Calculated properties

formula  case  method  remark  E$_B$ for F relative to F_i 4.7 Å into a-Si$_3$N$_4$ (E$_F$ at Al$_{0.25}$Ga$_{0.75}$N midgap, E$_B$ > 0 bound) [eV]  F binding energy (positive if bound) relative to interstitial F 4.7 Å into amorphous Si$_3$N$_4$, Fermi level at the CBM of Al$_{0.25}$Ga$_{0.75}$N [eV]
•N≡Si2Al dangling bond with an added F, near the interface of Si$_3$N$_4$ on polar-face Al$_{0.25}$Ga$_{0.75}$N  1.1 Å into amorphous Si$_3$N$_4$ from interface 1 (metal-polar Al$_{0.25}$Ga$_{0.75}$N(0001)/Si$_3$N$_4$)  r²SCAN  one site in one model; the site was built around H, so may be tight; a lower structure may be missing; the passivant doesn't stay bonded at the defect; the defect moves or rebonds away from this site; not checked against measurements  -1.06  -1.06